Calculated properties

Crystal; Space group; Functional; Remark; Result
Ta2VN3; P-6m2; PET-OMat-S (machine-learned potential); without LO-TO splitting; ω_max(Γ) 628 1/cm
TiAgAl2; P4/mmm; PBEsol; -; average volume per atom 15.7 Å³ per atom